Calculated properties

Within transition-state theory on rev-vdW-DF2//r²SCAN+rVV10 (no better than guessing on published processes), the initial uptake of tetrakis(dimethylamido)hafnium with no inhibitor on disordered RuO2 layer on Ru(0001), with 3.8 OH per nm² (a model of ruthenium's native oxide) versus amorphous HfO2 with 6.7 OH per nm² (precursor at 10 Pa) (remark: this method missed its lab check on sticking probabilities; first steps on ideal surfaces, not a film's selectivity; one patch of a glass that a learned potential made; this approach missed its lab check on selectivity; uptake on oxidised Ru may be too high) is found to have a log10 of the uptake rate on oxidised Ru over that on HfO2 (150 °C) of 0.0, a log10 of the uptake rate on oxidised Ru over that on HfO2 (250 °C) of 0.0 and a log10 of the uptake rate on oxidised Ru over that on HfO2 (350 °C) of 0.2.